First-principles data

intermetallic WCrFe in Imma, No. 74, Nb$_{\mathrm{W}}$ defect, 1 in 12 | PET-MAD-S 1.6 (machine-learned potential) | substitution energy E$_{sub}$ -0.21 eV
Al$_8$CaCu$_2$Pt$_2$Sr$_3$ in Cm, No. 8 | PET-OMat-S (machine-learned potential) | modulus of rigidity (Hill average) 36.40 GPa | Young's modulus (Voigt–Reuss–Hill average) 90.16 GPa | max. Γ phonon freq. (computed cell) 326.3 cm-1 | mixing energy relative to Sr$_2$PtCuAl$_4$ and Ca$_2$PtCuAl$_4$ in the Amm2 structure 4.514 meV/atom | Voigt-Reuss-Hill Poisson ratio ν$_{VRH}$ 0.238 | aggregate compressional wave velocity V$_P$ 4.600 km s⁻¹
Ga6N2P3As in P3m1, Te substituting for As, 1 in 4 | hybrid DFT (HSE06) | calculated energy gap between occupied and unoccupied states 0.000 eV
intermetallic YPtZnAl$_2$ in I4mm, No. 107 | DFT (LDA) (remark: doubtful: it includes the strain energy of another functional's geometry) | E$_{form}$ -0.77 eV/atom
intermetallic ScTi$_2$Co$_3$(101) slab in P4/mmm, No. 123, 11.3 Å film | DFT (PBEsol) | γ$_{surf}$ 2.39 J/m²
potassium magnesium tin telluride K$_2$MgSnTe$_4$ in I$\bar{4}$2m, No. 121 | hybrid DFT (HSE06) | electron effective mass m* 0.38 m₀
LaNiSb in P63/mmc, (11-20) surface, 8.7 Å film | DFT (r2SCAN) | calculated lowest direct bandgap 0.305 eV
ZnGa2GeO6 in P-3m1, neutral Ge-on-Ga antisite, 40-atom cell | hybrid DFT (HSE06) | calculated largest energy gap near the Fermi level 1.734 eV | calculated energy gap between occupied and unoccupied states 0.000 eV
intermetallic Ba$_2$SrAu$_6$ in P$\bar{3}$1m, No. 162, neutral Sr$_{\mathrm{Ba}}$ defect, 27-atom cell | DFT (LDA) (remark: doubtful: the average over energy may be far from the value at the Fermi level itself, and can even change the other way) | electronic density of states near the Fermi level (within about 0.4 eV) 0.338 states/eV per atom
intermetallic Zr$_2$Ti$_3$Al in P$\bar{6}$2c, No. 190, neutral Al$_{\mathrm{Zr}}$ defect, 36-atom cell, from the pure elements | SCAN+rVV10 (remark: doubtful: it includes the strain energy of another functional's geometry) | formation energy -0.14 eV
BiSb2GaSe6, sheet | DFT (LDA) | VBM depth below vacuum 5.50 eV
ClIRb(100) slab in P$\bar{1}$, No. 2, 13.7 Å film | DFT (PBEsol) | γ$_{surf}$ 0.16 J/m²
V in Im-3m, Co substituting for V, 1 in 32 | hybrid DFT (HSE06) | substitution energy E$_{sub}$ -0.26 eV
silver lead bromide Ag$_2$PbBr$_4$ in C2/m, No. 12, (010) slab, 11.2 Å film | hybrid DFT (HSE06) | calculated band gap E$_g$ 2.94 eV
Sb2Se2Te in R3m | DD-r2SCANH | calculated largest energy gap near the Fermi level 0.616 eV | calculated energy gap between occupied and unoccupied states 0.616 eV
intermetallic Mg$_4$In$_3$ in P6$_3$/m, No. 176, Si$_{\mathrm{In}}$ defect, 5.56% Si | DFT (PBEsol) | electronic density of states near the Fermi level (within about 0.4 eV) 0.411 states/eV per atom
intermetallic Sc$_3$Rh(010) slab in Pnma, No. 62, 8.4 Å film | hybrid DFT (HSE06) | electronic density of states near the Fermi level (within about 0.2 eV) 0.893 states/eV per atom
monoclinic AuBa2N2 in C2/c, (010) facet, 4.3 Å film | DFT (PBEsol) | γ$_{surf}$ 0.55 J/m²
Bi$_3$Br$_2$NaO$_4$(110) slab in Amm2, No. 38, 3.9 Å film | N12 (remark: doubtful: it includes the strain energy of another functional's geometry) | γ$_{surf}$ 0.35 J/m²
Ba3Sc2NbO9 in P-3m1, neutral Sc vacancy, 30-atom cell | DFT (r2SCAN) | electronic density of states near the Fermi level (within about 0.4 eV) 0.869 states/eV per atom
orthorhombic InS in Pnnm, Pd substituting for In, 1 in 16 | hybrid DFT (HSE06) (remark: doubtful) | calculated largest energy gap near the Fermi level 0.793 eV | calculated energy gap between occupied and unoccupied states 0.793 eV; vs experimental value: undoped InS (β, orthorhombic, Pnnm): band gap = 2.07 eV (indirect)
intermetallic MoPt$_6$Ni$_5$ in Cmmm, No. 65, Ga$_{\mathrm{Pt}}$ defect (next to 2 Mo, 6 Ni and 4 Pt), 1 in 18 | BEEF-vdW | electronic density of states near the Fermi level (within about 0.4 eV) 1.150 states/eV per atom | spin polarization ratio near the Fermi energy -18.99 % | maximum site-projected spin moment 0.459 μ_B
intermetallic Au$_5$Ag(10$\bar{1}$0) slab in P$\bar{6}$2m, No. 189, 12.9 Å film | r2SCAN+SOC (remark: doubtful) | electronic density of states near the Fermi level (within about 0.2 eV) 0.264 states/eV per atom
Cs2YbBrCl3 in Immm | LAK | mixing energy relative to Cs$_2$YbCl$_4$ and Cs$_2$YbBr$_4$ in the I4/mmm structure 25 meV/atom
intermetallic NbWPtAl$_3$ in R3m, No. 160 | MACE-MPA-0 (machine-learned potential) | Θ$_D$ (elastic) 361.4 K
In2S in R-3m, neutral S vacancy, 24-atom cell | DFT (PBEsol) | mean radial displacement of the defect's first coordination shell (positive outward) -0.329 Å | maximum host-atom displacement 0.408 Å
monoclinic ReS4Se2W2 in Cm, two-dimensional (2D) nanosheet, 1 layer | DFT (r2SCAN) | electronic density of states near the Fermi level (within about 0.2 eV) 0.510 states/eV per atom
V4SnC2Se in P-6m2, P substituting for C, 1 in 8 | vdW-DF-C09 | electronic density of states near the Fermi level (within about 0.4 eV) 0.736 states/eV per atom
sodium molybdenum thallium fluoride NaMoTl$_2$F$_6$ in Fm$\bar{3}$m, No. 225, In$_{\mathrm{Tl}}$ defect, 1 in 6 | hybrid DFT (HSE06) | calculated largest energy gap near the Fermi level 2.703 eV | calculated energy gap between occupied and unoccupied states 2.703 eV | cell spin magnetic moment 9 μ_B | maximum site-projected spin moment 1.988 μ_B
yttrium copper germanide Y$_2$CuGe$_6$ in Amm2, No. 38, (010) slab, 8.0 Å film | DFT (LDA) (remark: doubtful: it includes the strain energy of another functional's geometry) | γ$_{surf}$ 1.14 J/m²
tetragonal N2TeU2 in I4/mmm, (101) facet, 7.3 Å film | PBEsol+D3(BJ)-ATM | γ$_{surf}$ 1.85 J/m²
Ta4AuSiC2 in P-6m2, (11-20) surface, 7.9 Å film | DFT (PBEsol) | electronic density of states near the Fermi level (within about 0.2 eV) 0.507 states/eV per atom